| Formula | Space group | Theory | Remark | Result |
|---|---|---|---|---|
| Cs2RuCl4F2 | I4/mmm | r2SCAN+rVV10 | - | EFG V_zz (F) 11.9 ×10²¹ V/m²; electric field gradient asymmetry η at the fluorine nucleus 0.00 |
| Ge1 Mg2 Si1 Sr2 | P-6m2 | DFT-r2SCAN | - | hole effective mass in the ab plane 0.93 m_0; m_h* (∥ c) 0.077 m_0 |
| Zr2Pd4ZnAl | P-3m1 | DFT-r2SCAN | - | formation energy from the elements -0.8 eV atom⁻¹ |
| La6Ir3Se | P21/m | DFT-r2SCAN | - | EFG V_zz (Se) 2.52 ×10²¹ V/m²; electric field gradient asymmetry η at the selenium nucleus 0.92 |
| Nb1 Pd14 Zn1 | P4/mmm | DFT-r2SCAN | - | d_NN(Nb–Pd) 2.72 Å; first-neighbor distance r(Pd–Pd) 2.72 Å; d_NN(Pd–Zn) 2.73 Å |
| Ge1 Ir2 La1 | I41/amd | DFT-r2SCAN | - | R(450 nm) 50 %; R(550 nm) 52 %; R(633 nm) 51 %; R(650 nm) 51 % |
| In1 La3 | P63/mmc | DFT-r2SCAN | - | elastic constant C11 58.6 GPa; elastic constant C12 30.8 GPa; elastic constant C13 23.3 GPa; elastic constant C33 65.0 GPa; elastic constant C44 18.2 GPa |
| Ba2 Bi1 O11 V3 | P21/c | r2SCAN + spin-orbit coupling | - | energy separation of the spin-split valence bands 0.00 meV; valence-band spin-splitting constant 0.00 eV Å; CB spin splitting 0.00 meV; conduction-band spin-splitting coefficient α 0.00 eV Å |
| C20H28CuNa2O26 | C2/m | r2SCAN+rVV10 shifted to the HSE06 gap | - | refractive index in the long-wavelength limit 1.61; ion-clamped dielectric constant 2.61; optical constant n at 589 nm 1.64; Δn (long-wavelength limit) 0.281; Δn(589 nm) 0.299; Abbe value 38 |
| Ni1 Pd1 | Cmcm | DFT-r2SCAN | - | imaginary part of the interband dielectric function at 0.5 eV 91; imaginary part of the interband dielectric function at 0.75 eV 57; imaginary part of the interband dielectric function at 1 eV 45; imaginary part of the interband dielectric function at 1.25 eV 42; imaginary part of the interband dielectric function at 1.5 eV 34; imaginary part of the interband dielectric function at 2 eV 22 |
| Er2 La1 Rb3 Te6 | C2/m | r2SCAN+rVV10 | 4f levels left out | energy above the hull (EAH) 6 meV/atom; volumetric mass density 5.52 g/cm^3 |
| CuAlSe2 | P42/m | r2SCAN+rVV10 shifted to the HSE06 gap | - | direct absorption onset at α = 1 μm⁻¹ 3.92 eV; theoretical onset energy in excess of the band gap E_g 0.53 eV; direct absorption onset at α = 10 μm⁻¹ 4.20 eV; α_dir(589 nm) 0.00 per μm; limiting efficiency of a 0.5-micrometre-thick solar cell based on the direct absorption spectrum 0.1 % |